Simulation summary

PBEsol run on tetragonal Ba2Sc4Os2SnGe [#129] finished: density = 6.99 g/cm³, energy above competing phases = -1 meV/atom, states at Fermi level = 0.13 per eV per atom
r2SCAN run on cubic Nb4Co3NiSn4(100) [#215], no spin finished: work function = 4.18 eV
r2SCAN run on monoclinic Nd8O9Se3(401) [#11] finished: surface energy = 0.70 J/m²
r2SCAN+rVV10 run on cubic BaPtBi(110) [#216] finished: work function = 3.43 eV
r2SCAN+U+rVV10 run on triclinic (VO)2(SO4)2·H2O [#2] finished: volume = 12.3 Å³ per atom
DD-r2SCANH with spin-orbit coupling run on monoclinic Y2O2(SO4) [#15] finished: computed band gap = 8.49 eV
r2SCAN run on B-Nb2O5 [#15] finished: density = 5.22 g/cm³, energy above competing phases = -75 meV/atom, cohesive energy = 6.76 eV/atom [expt.: density = 5.29 g/cm³ (B, X-ray); Nb2O5 (phase not stated): cohesive energy = 6.85 eV per atom (atomization enthalpy at 298 K, from measured heats, thermochemical cycle)]
r2SCAN run on tetragonal LiZn2BO4 [#121] finished: bulk modulus = 152 GPa